When the wurtzite-derived BeSiN2 (100) surface (7.5 Å thick film) is calculated with WC, the ionization potential is 5.61 eV. We ran HSE06 hybrid DFT on the LiSrBi (100) surface (space group P4/nmm, no. 129) (12.0 Å thick film) and found that its ionization potential is 3.68 eV.